First-principles data

Formula, Symmetry, Theory, me* [m_0]
C6H8Al2O4, P-1, rMS-RPBEl, 0.86